Simulation summary

Compound, Symmetry, Case, Functional, Result
Cu3Ta, P-6m2, -, GGA-PBEsol, electrical resistivity at 300 K 22.3 μΩ·cm
C3S2, Cmce, at 0.5 GPa, optPBE-vdW, average volume per atom 20.9 Å^3/atom
ordered Hf0.5Zr0.5SeTe, Cm, -, r2SCAN+D3(BJ), minimum first-shell distance around Zr 2.686 Å; distance from zirconium to the furthest atom in its first coordination sphere 2.908 Å
ordered Cs0.25K0.25Rb0.5LiTe, I4mm, under biaxial strain of +0.75% in the (001) plane, GGA-PBEsol, total energy per atom referenced to zero strain 0.368 meV per atom; mean biaxial stress (tension positive) 0.248 GPa